Q: What does HSE06 give for Os replacing Ga in wurtzite gallium mononitride (P6_3mc) (charge 0, spin 1/2, about Cs symmetry, nucleus: Ga with 4 N at 1.95 to 1.96 Å, 3.19 Å from the atom with the most spin, mean of 2 alike) (remark: the isotropic part lacks core polarization)?
A: The ⁶⁹Ga A-tensor eigenvalue of least magnitude is 9.23 MHz, the ⁶⁹Ga A-tensor eigenvalue of intermediate magnitude is 10.4 MHz and the largest-magnitude principal value of the ⁶⁹Ga hyperfine tensor is 11.2 MHz.

Task: estimate the HSE06 result for Fe on Ga's site next to Mg on Ga's site in β-Ga2O3 (C2/m) (charge +1, spin 3/2, on the Ga site with 6 O at a mean 2.00 Å and the Ga site with 6 O at a mean 2.00 Å, about C1 symmetry, nucleus: Ga with 6 O at 1.92 to 2.12 Å, 3.09 Å from the atom with the most spin) (remark: the ground state is unsure; the isotropic part lacks core polarization).
Answer: ⁶⁹Ga A-tensor eigenvalue of least magnitude 7.00 MHz, ⁶⁹Ga A-tensor eigenvalue of intermediate magnitude 7.40 MHz and largest-magnitude principal value of the ⁶⁹Ga hyperfine tensor 10.3 MHz